Relaxed structures from a DFT study of interstitial C at the 1/2⟨110⟩ 60° dislocation in Au (Fm-3m)

They can include metastable forms and reference structures, such as a clean host or a free molecule. Learned potentials proposed many of the starting structures, and made any amorphous part.

The defect in the dipole's cell (Au630C), relaxed in PBEsol with the first 423 atoms held:
631
Lattice="43.9403 0 -0.7218 1.2405 28.2963 0.7132 0 0 8.6613" pbc="T T T"
Au 20.598 1.246 -0.286
Au 22.343 3.484 -0.265
Au 42.462 10.467 -0.264
Au 44.093 12.923 -0.321
Au 29.203 5.614 -0.243
Au 24.117 5.735 -0.234
Au 30.933 7.942 -0.177
Au 25.957 8.037 -0.189
Au 40.888 8.031 -0.162
Au 37.557 10.347 -0.157
Au 39.33 5.637 -0.109
Au 35.922 7.942 -0.146
Au 32.637 10.303 -0.128
Au 27.719 10.375 -0.126
Au 42.842 3.41 -0.025
Au 24.541 12.894 -0.036
Au 21.354 15.452 0.074
Au 23.052 17.79 0.144
Au 19.93 20.302 0.224
Au 3.418 10.666 0.269
Au 21.758 22.606 0.272
Au 1.867 8.208 0.388
Au 1.799 15.387 0.369
Au 20.11 27.293 0.397
Au 0.494 5.775 0.713
Au 2.457 1.239 0.805
Au 4.097 3.591 0.917
Au 23.183 1.144 1.118
Au 7.662 1.351 1.085
Au 18.012 1.334 1.193
Au 12.848 1.4 1.218
Au 24.919 3.391 1.15
Au 19.751 3.582 1.217
Au 26.666 5.664 1.198
Au 21.545 5.822 1.233
Au 5.761 5.899 1.224
Au 43.357 8.107 1.224
Au 40.011 10.398 1.245
Au 41.647 12.837 1.196
Au 43.294 15.285 1.17
Au 9.334 3.659 1.262
Au 14.542 3.7 1.284
Au 36.798 5.597 1.295
Au 16.305 5.97 1.303
Au 33.429 7.931 1.283
Au 28.44 7.978 1.257
Au 38.409 7.977 1.301
Au 23.492 8.119 1.263
Au 18.646 8.322 1.307
Au 30.175 10.324 1.317
Au 35.1 10.313 1.308
Au 25.274 10.454 1.323
Au 43.805 1.14 1.448
Au 40.27 3.332 1.357
Au 41.872 5.698 1.374
Au 11.007 5.981 1.366
Au 9.122 8.33 1.445
Au 13.89 8.419 1.369
Au 20.42 10.669 1.357
Au 15.572 10.831 1.417
Au 26.977 12.796 1.392
Au 22.11 13.006 1.426
Au 10.721 10.801 1.496
Au 12.356 13.234 1.533
Au 17.24 13.196 1.471
Au 23.786 15.341 1.499
Au 18.917 15.545 1.533
Au 4.005 22.616 1.545
Au 2.067 27.171 1.468
Au 5.866 10.718 1.619
Au 7.485 13.149 1.627
Au 9.132 15.587 1.625
Au 14.023 15.634 1.564
Au 20.619 17.889 1.6
Au 10.79 18.008 1.618
Au 15.715 18.008 1.606
Au 7.477 20.34 1.625
Au 12.456 20.394 1.639
Au 9.081 22.722 1.625
Au 5.604 24.982 1.56
Au 7.237 27.334 1.633
Au 4.296 8.295 1.67
Au 4.246 15.476 1.737
Au 5.88 17.917 1.686
Au 2.531 20.204 1.712
Au 22.399 20.224 1.661
Au 17.445 20.357 1.665
Au 14.144 22.739 1.703
Au 19.211 22.674 1.725
Au 10.732 25.063 1.705
Au 0.971 10.565 1.813
Au 2.598 13.026 1.765
Au 0.98 17.745 1.847
Au 20.953 24.951 1.775
Au 15.841 25.058 1.786
Au 22.688 27.201 1.808
Au 12.407 27.382 1.825
Au 17.54 27.356 1.858
Au 1.488 3.501 2.22
Au 3.093 5.848 2.314
Au 5.052 1.319 2.366
Au 20.598 1.246 2.601
Au 10.262 1.38 2.627
Au 22.343 3.484 2.622
Au 6.723 3.623 2.591
Au 29.203 5.614 2.644
Au 42.462 10.467 2.623
Au 44.093 12.923 2.566
Au 15.429 1.388 2.66
Au 11.938 3.695 2.737
Au 17.148 3.66 2.698
Au 24.117 5.735 2.653
Au 18.942 5.908 2.709
Au 30.933 7.942 2.711
Au 35.922 7.942 2.741
Au 25.957 8.037 2.698
Au 40.888 8.031 2.725
Au 21.054 8.219 2.725
Au 37.557 10.347 2.73
Au 39.33 5.637 2.779
Au 8.383 5.939 2.796
Au 13.651 5.997 2.784
Au 11.514 8.386 2.846
Au 16.263 8.397 2.781
Au 32.637 10.303 2.759
Au 27.719 10.375 2.761
Au 22.843 10.556 2.78
Au 17.998 10.77 2.828
Au 42.842 3.41 2.863
Au 13.146 10.839 2.897
Au 24.541 12.894 2.851
Au 19.678 13.114 2.891
Au 14.798 13.238 2.943
Au 3.031 24.902 2.941
Au 6.713 8.3 2.967
Au 8.297 10.752 2.992
Au 9.92 13.196 3.019
Au 21.354 15.452 2.961
Au 11.576 15.624 3.033
Au 16.472 15.608 2.99
Au 23.052 17.79 3.031
Au 18.173 17.963 3.049
Au 6.548 22.679 3.028
Au 4.653 27.264 2.984
Au 5.044 13.1 3.134
Au 6.69 15.538 3.118
Au 8.333 17.971 3.086
Au 13.252 18.023 3.052
Au 4.998 20.283 3.091
Au 19.93 20.302 3.111
Au 9.963 20.378 3.069
Au 14.952 20.387 3.098
Au 11.613 22.74 3.112
Au 8.168 25.039 3.072
Au 3.418 10.666 3.156
Au 3.428 17.845 3.199
Au 21.758 22.606 3.159
Au 16.676 22.719 3.165
Au 18.393 25.019 3.232
Au 13.289 25.069 3.204
Au 9.827 27.364 3.191
Au 1.867 8.208 3.275
Au 1.799 15.387 3.256
Au 20.11 27.293 3.284
Au 14.975 27.384 3.3
Au 0.494 5.775 3.6
Au 2.457 1.239 3.692
Au 4.097 3.591 3.804
Au 23.183 1.144 4.005
Au 7.662 1.351 3.972
Au 24.919 3.391 4.037
Au 18.012 1.334 4.08
Au 12.848 1.4 4.105
Au 19.751 3.582 4.104
Au 9.334 3.659 4.149
Au 26.666 5.664 4.085
Au 21.545 5.822 4.12
Au 5.761 5.899 4.111
Au 28.44 7.978 4.144
Au 43.357 8.107 4.111
Au 40.011 10.398 4.132
Au 41.647 12.837 4.083
Au 43.294 15.285 4.057
Au 40.27 3.332 4.244
Au 14.542 3.7 4.171
Au 36.798 5.597 4.182
Au 16.305 5.97 4.191
Au 33.429 7.931 4.17
Au 38.409 7.977 4.188
Au 23.492 8.119 4.15
Au 18.646 8.322 4.194
Au 30.175 10.324 4.204
Au 35.1 10.313 4.195
Au 25.274 10.454 4.21
Au 20.42 10.669 4.245
Au 43.805 1.14 4.335
Au 41.872 5.698 4.261
Au 11.007 5.981 4.253
Au 9.122 8.33 4.332
Au 13.89 8.419 4.257
Au 15.572 10.831 4.304
Au 26.977 12.796 4.279
Au 22.11 13.006 4.313
Au 10.721 10.801 4.383
Au 12.356 13.234 4.42
Au 17.24 13.196 4.358
Au 23.786 15.341 4.386
Au 18.917 15.545 4.42
Au 4.005 22.616 4.433
Au 5.604 24.982 4.447
Au 2.067 27.171 4.355
Au 5.866 10.718 4.506
Au 7.485 13.149 4.514
Au 9.132 15.587 4.512
Au 14.023 15.634 4.451
Au 20.619 17.889 4.487
Au 10.79 18.008 4.505
Au 15.715 18.008 4.493
Au 22.399 20.224 4.548
Au 7.477 20.34 4.512
Au 12.456 20.394 4.526
Au 9.081 22.722 4.512
Au 7.237 27.334 4.52
Au 4.296 8.295 4.557
Au 4.246 15.476 4.624
Au 5.88 17.917 4.573
Au 2.531 20.204 4.599
Au 17.445 20.357 4.552
Au 14.144 22.739 4.59
Au 19.211 22.674 4.612
Au 10.732 25.063 4.592
Au 0.971 10.565 4.7
Au 2.598 13.026 4.652
Au 0.98 17.745 4.734
Au 20.953 24.951 4.662
Au 15.841 25.058 4.673
Au 22.688 27.201 4.695
Au 12.407 27.382 4.712
Au 17.54 27.356 4.746
Au 1.488 3.501 5.107
Au 3.093 5.848 5.201
Au 5.052 1.319 5.253
Au 20.598 1.246 5.488
Au 10.262 1.38 5.514
Au 15.429 1.388 5.547
Au 22.343 3.484 5.51
Au 6.723 3.623 5.478
Au 29.203 5.614 5.531
Au 24.117 5.735 5.54
Au 42.462 10.467 5.51
Au 44.093 12.923 5.453
Au 11.938 3.695 5.624
Au 17.148 3.66 5.586
Au 18.942 5.908 5.596
Au 30.933 7.942 5.598
Au 35.922 7.942 5.628
Au 25.957 8.037 5.586
Au 40.888 8.031 5.612
Au 21.054 8.219 5.612
Au 32.637 10.303 5.647
Au 37.557 10.347 5.617
Au 27.719 10.375 5.648
Au 39.33 5.637 5.666
Au 8.383 5.94 5.683
Au 13.651 5.997 5.671
Au 11.514 8.386 5.733
Au 16.263 8.397 5.668
Au 22.843 10.556 5.667
Au 17.998 10.77 5.715
Au 24.541 12.894 5.738
Au 42.842 3.41 5.75
Au 13.145 10.839 5.784
Au 19.678 13.114 5.778
Au 14.798 13.238 5.83
Au 21.354 15.452 5.848
Au 3.031 24.902 5.828
Au 6.713 8.3 5.855
Au 8.297 10.752 5.879
Au 9.92 13.196 5.906
Au 11.576 15.624 5.92
Au 16.472 15.608 5.877
Au 23.052 17.79 5.918
Au 13.252 18.023 5.939
Au 18.173 17.963 5.936
Au 6.548 22.679 5.916
Au 4.653 27.264 5.871
Au 3.418 10.666 6.043
Au 5.044 13.1 6.021
Au 6.69 15.538 6.005
Au 8.333 17.971 5.973
Au 4.998 20.283 5.978
Au 19.93 20.302 5.998
Au 9.963 20.378 5.956
Au 14.952 20.387 5.985
Au 21.758 22.606 6.046
Au 11.613 22.74 5.999
Au 8.168 25.039 5.959
Au 1.799 15.387 6.143
Au 3.428 17.845 6.086
Au 16.676 22.719 6.052
Au 18.393 25.019 6.119
Au 13.289 25.069 6.091
Au 9.827 27.364 6.078
Au 1.867 8.208 6.162
Au 20.11 27.293 6.171
Au 14.975 27.384 6.187
Au 0.494 5.775 6.487
Au 2.457 1.239 6.579
Au 4.097 3.591 6.692
Au 23.183 1.144 6.893
Au 7.662 1.351 6.859
Au 24.919 3.391 6.925
Au 43.294 15.285 6.944
Au 18.012 1.334 6.968
Au 12.848 1.4 6.992
Au 19.751 3.582 6.991
Au 9.334 3.659 7.037
Au 26.666 5.664 6.973
Au 21.545 5.822 7.007
Au 5.761 5.899 6.998
Au 28.44 7.978 7.031
Au 23.492 8.119 7.038
Au 43.357 8.107 6.999
Au 40.011 10.398 7.019
Au 41.647 12.837 6.971
Au 40.27 3.332 7.131
Au 14.542 3.7 7.058
Au 36.798 5.597 7.069
Au 41.872 5.698 7.149
Au 11.007 5.981 7.14
Au 16.305 5.97 7.078
Au 33.429 7.931 7.057
Au 38.409 7.977 7.075
Au 18.646 8.322 7.081
Au 13.89 8.419 7.144
Au 30.175 10.324 7.091
Au 35.1 10.313 7.083
Au 25.274 10.454 7.098
Au 20.42 10.669 7.131
Au 43.805 1.14 7.223
Au 9.122 8.33 7.219
Au 15.572 10.831 7.191
Au 26.977 12.796 7.167
Au 22.11 13.006 7.2
Au 17.24 13.196 7.245
Au 2.067 27.171 7.242
Au 10.721 10.801 7.27
Au 12.356 13.234 7.307
Au 23.786 15.341 7.274
Au 18.917 15.545 7.307
Au 14.023 15.634 7.338
Au 4.005 22.616 7.32
Au 5.604 24.982 7.334
Au 4.296 8.295 7.444
Au 5.866 10.718 7.393
Au 7.485 13.149 7.402
Au 9.132 15.587 7.399
Au 20.619 17.889 7.374
Au 10.79 18.008 7.392
Au 15.715 18.008 7.38
Au 22.399 20.224 7.435
Au 7.477 20.34 7.399
Au 12.456 20.394 7.413
Au 17.445 20.357 7.439
Au 9.081 22.722 7.399
Au 7.237 27.334 7.407
Au 2.598 13.026 7.539
Au 4.246 15.476 7.511
Au 5.88 17.917 7.461
Au 2.531 20.204 7.486
Au 14.144 22.739 7.477
Au 19.211 22.674 7.499
Au 20.953 24.951 7.549
Au 10.732 25.063 7.479
Au 0.971 10.565 7.586
Au 0.98 17.745 7.621
Au 15.841 25.058 7.56
Au 22.688 27.201 7.582
Au 12.407 27.382 7.599
Au 17.54 27.356 7.633
Au 1.488 3.502 7.994
Au 5.052 1.319 8.14
Au 3.093 5.848 8.088
Au 10.262 1.38 8.401
Au 15.429 1.388 8.434
Au 6.723 3.623 8.365
Au 11.938 3.695 8.511
Au 17.148 3.66 8.472
Au 18.942 5.908 8.483
Au 21.054 8.219 8.499
Au 8.383 5.939 8.569
Au 13.651 5.997 8.558
Au 11.514 8.386 8.62
Au 16.263 8.397 8.555
Au 22.843 10.556 8.554
Au 17.998 10.77 8.602
Au 6.713 8.3 8.741
Au 13.146 10.839 8.671
Au 19.678 13.114 8.665
Au 14.798 13.238 8.717
Au 3.031 24.902 8.715
Au 8.297 10.752 8.766
Au 9.92 13.196 8.793
Au 11.576 15.624 8.807
Au 16.472 15.608 8.764
Au 13.252 18.023 8.826
Au 18.173 17.963 8.823
Au 9.963 20.378 8.843
Au 6.548 22.679 8.802
Au 8.168 25.039 8.846
Au 4.653 27.264 8.757
Au 5.044 13.1 8.908
Au 6.69 15.538 8.892
Au 8.333 17.971 8.86
Au 4.998 20.283 8.865
Au 14.952 20.387 8.872
Au 11.613 22.74 8.886
Au 16.676 22.719 8.939
Au 3.428 17.845 8.973
Au 18.393 25.019 9.006
Au 13.289 25.069 8.977
Au 9.827 27.364 8.965
Au 14.975 27.384 9.074
Au 30.908 0.933 -0.36
Au 25.766 1.062 -0.355
Au 32.593 3.246 -0.263
Au 27.489 3.322 -0.304
Au 36.034 0.943 -0.243
Au 34.267 5.58 -0.185
Au 39.202 12.774 -0.186
Au 40.849 15.206 -0.201
Au 42.477 17.641 -0.226
Au 41.216 1.058 -0.062
Au 37.7 3.282 -0.149
Au 29.421 12.724 -0.064
Au 34.318 12.696 -0.104
Au 35.971 15.129 -0.095
Au 37.599 17.558 -0.066
Au 39.195 19.996 -0.064
Au 31.096 15.083 -0.014
Au 26.217 15.229 0.035
Au 32.76 17.458 0.033
Au 27.9 17.569 0.099
Au 34.393 19.904 0.083
Au 29.635 19.937 0.157
Au 24.836 20.12 0.203
Au 32.048 22.316 0.182
Au 26.848 22.436 0.23
Au 37.62 22.387 0.218
Au 33.886 24.598 0.198
Au 28.674 24.705 0.245
Au 23.519 24.869 0.307
Au 35.6 26.902 0.341
Au 30.435 26.958 0.27
Au 25.268 27.113 0.331
Au 39.196 24.714 0.399
Au 42.808 22.471 0.582
Au 40.821 27.022 0.568
Au 44.393 24.819 0.69
Au 33.466 0.917 1.126
Au 28.344 0.988 1.074
Au 30.048 3.27 1.149
Au 35.14 3.25 1.229
Au 31.738 5.586 1.227
Au 41.61 20.011 1.237
Au 38.612 0.985 1.294
Au 36.759 12.734 1.304
Au 38.405 15.16 1.303
Au 40.032 17.582 1.304
Au 31.869 12.689 1.363
Au 33.54 15.079 1.397
Au 35.189 17.503 1.432
Au 28.652 15.137 1.456
Au 30.324 17.491 1.511
Au 36.784 20.002 1.477
Au 25.477 17.674 1.568
Au 32.021 19.881 1.56
Au 27.247 20.02 1.623
Au 34.737 22.315 1.568
Au 29.421 22.369 1.642
Au 24.297 22.522 1.696
Au 31.267 24.64 1.652
Au 36.509 24.602 1.727
Au 26.09 24.782 1.721
Au 33.013 26.905 1.727
Au 27.851 27.03 1.741
Au 40.207 22.417 1.764
Au 38.181 26.942 1.881
Au 41.805 24.75 1.999
Au 43.42 27.088 2.111
Au 30.911 0.927 2.534
Au 25.766 1.061 2.532
Au 44.03 20.099 2.54
Au 36.027 0.94 2.639
Au 32.592 3.245 2.623
Au 27.489 3.322 2.582
Au 37.698 3.28 2.736
Au 34.267 5.58 2.701
Au 39.201 12.774 2.702
Au 40.848 15.205 2.685
Au 42.477 17.64 2.659
Au 41.217 1.059 2.821
Au 29.42 12.724 2.822
Au 34.318 12.694 2.783
Au 35.974 15.119 2.802
Au 37.6 17.557 2.821
Au 39.203 19.984 2.819
Au 31.095 15.085 2.873
Au 26.217 15.23 2.922
Au 32.758 17.463 2.918
Au 1.449 22.539 2.917
Au 27.899 17.57 2.984
Au 29.634 19.937 3.033
Au 34.397 19.899 2.97
Au 32.043 22.312 3.018
Au 37.651 22.375 3.039
Au 24.836 20.12 3.088
Au 26.838 22.436 3.111
Au 33.87 24.584 3.088
Au 28.671 24.704 3.127
Au 23.518 24.868 3.195
Au 35.587 26.897 3.221
Au 30.436 26.955 3.164
Au 25.268 27.112 3.219
Au 39.21 24.711 3.274
Au 40.826 27.024 3.45
Au 42.807 22.471 3.468
Au 44.399 24.82 3.577
Au 33.463 0.919 4.013
Au 28.342 0.987 3.961
Au 30.046 3.271 4.034
Au 35.14 3.252 4.115
Au 31.738 5.584 4.114
Au 41.615 20.009 4.126
Au 38.626 0.998 4.181
Au 36.76 12.729 4.193
Au 38.408 15.159 4.192
Au 40.035 17.58 4.191
Au 31.869 12.689 4.25
Au 28.651 15.135 4.342
Au 33.54 15.081 4.286
Au 35.177 17.527 4.333
Au 35.159 22.348 4.288
Au 30.317 17.483 4.4
Au 32.004 19.847 4.417
Au 36.798 19.968 4.367
Au 25.477 17.675 4.455
Au 27.246 20.019 4.51
Au 29.374 22.361 4.514
Au 31.261 24.624 4.534
Au 24.295 22.52 4.584
Au 36.629 24.687 4.613
Au 26.092 24.779 4.607
Au 33.025 26.879 4.626
Au 27.851 27.028 4.629
Au 40.22 22.421 4.656
Au 38.222 26.985 4.77
Au 41.816 24.755 4.884
Au 43.429 27.09 4.999
Au 30.908 0.934 5.416
Au 25.765 1.062 5.419
Au 44.032 20.1 5.429
Au 36.025 0.945 5.526
Au 32.594 3.245 5.511
Au 27.489 3.324 5.469
Au 42.477 17.642 5.548
Au 37.697 3.282 5.623
Au 34.267 5.579 5.589
Au 39.202 12.773 5.589
Au 40.849 15.207 5.573
Au 41.226 1.063 5.71
Au 29.421 12.725 5.709
Au 34.318 12.694 5.671
Au 35.973 15.123 5.687
Au 37.606 17.556 5.708
Au 39.21 19.989 5.706
Au 31.099 15.085 5.76
Au 26.217 15.231 5.809
Au 32.757 17.481 5.806
Au 1.444 22.539 5.804
Au 27.898 17.574 5.873
Au 29.639 19.933 5.925
Au 34.351 20.021 5.865
Au 31.835 22.242 5.932
C 33.893 22.309 5.91
Au 24.835 20.119 5.976
Au 26.836 22.434 6.004
Au 37.669 22.387 5.955
Au 33.909 24.519 5.973
Au 28.67 24.7 6.018
Au 30.437 26.949 6.049
Au 23.52 24.868 6.082
Au 35.58 26.898 6.107
Au 25.268 27.111 6.105
Au 39.232 24.724 6.163
Au 40.845 27.032 6.339
Au 42.803 22.472 6.361
Au 44.395 24.819 6.465
Au 28.341 0.99 6.845
Au 33.466 0.917 6.902
Au 30.046 3.271 6.923
Au 35.142 3.25 7.004
Au 31.738 5.584 7.001
Au 41.613 20.014 7.016
Au 38.631 1.002 7.068
Au 31.87 12.689 7.137
Au 36.76 12.731 7.08
Au 38.409 15.161 7.077
Au 40.036 17.585 7.082
Au 28.651 15.135 7.229
Au 33.54 15.083 7.168
Au 35.174 17.547 7.19
Au 36.798 19.969 7.237
Au 30.318 17.481 7.284
Au 25.477 17.674 7.343
Au 32.001 19.841 7.364
Au 27.247 20.018 7.397
Au 29.392 22.366 7.429
Au 31.271 24.628 7.433
Au 35.174 22.351 7.513
Au 24.297 22.521 7.472
Au 36.643 24.701 7.502
Au 26.093 24.78 7.497
Au 33.022 26.892 7.491
Au 27.85 27.029 7.515
Au 40.2 22.422 7.55
Au 38.237 26.993 7.654
Au 41.803 24.752 7.777
Au 43.423 27.088 7.889
Au 44.032 20.099 8.315
Au 1.449 22.54 8.69

The defect in the perfect supercell (Au243C), relaxed in PBEsol with the first 33 atoms held:
244
Lattice="22.5026 0 1.4436 12.5015 21.2157 1.4436 0 0 8.6613" pbc="T T T"
Au 10.835 4.715 1.444
Au 7.501 7.072 1.444
Au 12.502 7.072 1.444
Au 10.001 7.072 2.887
Au 6.667 9.429 2.887
Au 16.669 9.429 2.887
Au 26.67 9.429 2.887
Au 23.336 11.787 2.887
Au 10.835 4.715 4.331
Au 7.501 7.072 4.331
Au 12.502 7.072 4.331
Au 20.836 11.787 4.331
Au 25.836 11.787 4.331
Au 22.503 14.144 4.331
Au 10.001 7.072 5.774
Au 6.667 9.429 5.774
Au 16.669 9.429 5.774
Au 26.67 9.429 5.774
Au 23.336 11.787 5.774
Au 10.835 4.715 7.218
Au 7.501 7.072 7.218
Au 12.502 7.072 7.218
Au 20.836 11.787 7.218
Au 25.836 11.787 7.218
Au 22.503 14.144 7.218
Au 10.001 7.072 8.661
Au 6.667 9.429 8.661
Au 16.669 9.429 8.661
Au 26.67 9.429 8.661
Au 23.336 11.787 8.661
Au 20.836 11.787 10.105
Au 25.836 11.787 10.105
Au 22.503 14.144 10.105
Au 2.543 0.011 1.436
Au 7.521 0.001 1.442
Au 12.507 0.001 1.447
Au 17.474 0.006 1.438
Au 4.188 2.364 1.438
Au 9.175 2.358 1.446
Au 14.168 2.357 1.446
Au 19.155 2.388 1.431
Au 5.843 4.716 1.443
Au 15.833 4.715 1.443
Au 17.5 7.078 1.443
Au 9.166 9.424 1.444
Au 14.169 9.422 1.446
Au 10.836 11.774 1.447
Au 15.838 11.779 1.444
Au 12.512 14.124 1.448
Au 14.201 16.47 1.432
Au 33.312 18.778 2.827
Au 5.029 0.003 2.881
Au 10.015 0 2.887
Au 14.995 0 2.895
Au 0.058 0.081 2.944
Au 19.917 0.064 2.89
Au 1.7 2.392 2.889
Au 6.682 2.36 2.887
Au 11.671 2.359 2.888
Au 16.663 2.363 2.889
Au 21.675 2.391 2.881
Au 3.347 4.729 2.886
Au 8.341 4.716 2.888
Au 13.333 4.715 2.888
Au 18.332 4.731 2.885
Au 23.342 4.731 2.883
Au 5.005 7.076 2.886
Au 15.002 7.068 2.889
Au 20.002 7.085 2.885
Au 25.004 7.079 2.886
Au 11.668 9.424 2.889
Au 21.67 9.435 2.886
Au 8.335 11.781 2.889
Au 13.338 11.772 2.889
Au 18.337 11.789 2.885
Au 28.334 11.783 2.89
Au 10.004 14.128 2.893
Au 15.014 14.126 2.888
Au 20.009 14.144 2.886
Au 25.001 14.143 2.888
Au 29.999 14.132 2.891
Au 11.683 16.466 2.891
Au 16.693 16.495 2.884
Au 21.683 16.501 2.888
Au 26.673 16.498 2.891
Au 31.659 16.468 2.886
Au 13.449 18.795 2.879
Au 18.369 18.858 2.88
Au 23.349 18.858 2.891
Au 28.336 18.856 2.895
Au 2.546 0.004 4.331
Au 7.522 0.002 4.327
Au 12.504 0 4.335
Au 17.477 0.009 4.348
Au 4.19 2.363 4.33
Au 9.177 2.359 4.331
Au 14.167 2.358 4.334
Au 19.156 2.389 4.339
Au 5.844 4.718 4.331
Au 15.834 4.716 4.332
Au 20.834 4.733 4.326
Au 17.501 7.078 4.33
Au 22.504 7.085 4.329
Au 9.167 9.425 4.332
Au 14.17 9.422 4.332
Au 19.169 9.435 4.329
Au 24.171 9.435 4.33
Au 10.835 11.775 4.334
Au 15.839 11.779 4.331
Au 12.511 14.123 4.334
Au 17.511 14.142 4.33
Au 27.501 14.142 4.334
Au 14.201 16.469 4.339
Au 19.187 16.502 4.329
Au 24.18 16.5 4.332
Au 29.169 16.495 4.339
Au 30.824 18.848 4.337
Au 15.89 18.852 4.333
Au 20.856 18.858 4.33
Au 25.843 18.857 4.336
C 34.185 20.039 4.329
Au 0.025 0.019 5.766
Au 5.036 -0.001 5.768
Au 10.01 0.001 5.775
Au 14.997 0.003 5.786
Au 20.007 0.012 5.787
Au 1.684 2.374 5.769
Au 6.685 2.358 5.774
Au 11.67 2.359 5.775
Au 16.66 2.364 5.78
Au 21.671 2.4 5.781
Au 3.341 4.721 5.77
Au 8.34 4.716 5.775
Au 13.332 4.717 5.774
Au 18.33 4.727 5.775
Au 23.34 4.737 5.773
Au 5.003 7.073 5.774
Au 15.002 7.071 5.775
Au 20 7.083 5.769
Au 25.005 7.08 5.773
Au 11.667 9.422 5.775
Au 21.669 9.435 5.773
Au 8.332 11.779 5.778
Au 13.34 11.772 5.773
Au 18.338 11.786 5.772
Au 28.334 11.783 5.775
Au 10.004 14.123 5.782
Au 15.017 14.129 5.777
Au 20.01 14.143 5.771
Au 25.002 14.143 5.776
Au 29.999 14.132 5.78
Au 11.685 16.461 5.788
Au 16.694 16.494 5.776
Au 21.685 16.502 5.774
Au 26.673 16.498 5.78
Au 31.662 16.469 5.787
Au 13.361 18.849 5.775
Au 33.304 18.789 5.842
Au 18.367 18.857 5.775
Au 23.352 18.859 5.777
Au 28.338 18.858 5.782
Au 2.546 0.007 7.197
Au 7.519 0 7.218
Au 12.501 0 7.221
Au 17.505 0.004 7.224
Au 4.188 2.365 7.211
Au 9.178 2.357 7.22
Au 14.161 2.361 7.221
Au 19.166 2.366 7.216
Au 5.843 4.718 7.216
Au 15.828 4.719 7.218
Au 20.831 4.742 7.215
Au 17.499 7.078 7.217
Au 22.502 7.089 7.217
Au 9.166 9.424 7.219
Au 14.169 9.424 7.219
Au 19.169 9.433 7.217
Au 24.171 9.435 7.217
Au 10.837 11.77 7.22
Au 15.84 11.779 7.218
Au 12.516 14.115 7.22
Au 17.517 14.139 7.216
Au 27.502 14.14 7.222
Au 14.191 16.492 7.216
Au 19.193 16.498 7.215
Au 24.177 16.5 7.219
Au 29.168 16.494 7.227
Au 15.861 18.854 7.209
Au 20.863 18.858 7.218
Au 25.845 18.858 7.221
Au 30.821 18.852 7.237
Au 0.065 0.069 8.588
Au 1.696 2.391 8.649
Au 21.672 2.396 8.645
Au 13.36 18.847 8.643
Au 5.027 0.001 8.656
Au 10.012 -0.001 8.663
Au 14.996 0.002 8.661
Au 20.006 0.009 8.656
Au 6.682 2.36 8.659
Au 11.67 2.357 8.664
Au 16.662 2.364 8.658
Au 3.347 4.728 8.658
Au 8.34 4.716 8.661
Au 13.332 4.715 8.664
Au 18.328 4.728 8.658
Au 23.342 4.736 8.655
Au 5.004 7.075 8.662
Au 15.001 7.071 8.664
Au 20 7.085 8.662
Au 25.006 7.08 8.659
Au 11.668 9.423 8.663
Au 21.67 9.437 8.661
Au 8.334 11.779 8.664
Au 13.34 11.773 8.666
Au 18.338 11.786 8.661
Au 28.336 11.785 8.663
Au 10.007 14.123 8.663
Au 15.016 14.13 8.659
Au 20.009 14.142 8.662
Au 25.002 14.143 8.662
Au 30.005 14.138 8.668
Au 11.686 16.458 8.652
Au 16.696 16.493 8.653
Au 21.684 16.501 8.663
Au 26.67 16.5 8.665
Au 31.672 16.485 8.667
Au 33.342 18.84 8.665
Au 18.367 18.855 8.651
Au 23.354 18.857 8.664
Au 28.329 18.859 8.669
Au 20.835 4.733 10.101
Au 22.505 7.083 10.103
Au 19.168 9.435 10.104
Au 24.171 9.434 10.104
Au 17.511 14.141 10.102
Au 27.501 14.141 10.107
Au 19.188 16.501 10.102
Au 24.178 16.499 10.108
Au 29.167 16.496 10.109
Au 15.888 18.849 10.085
Au 20.859 18.859 10.103
Au 25.842 18.856 10.112
Au 30.82 18.855 10.104
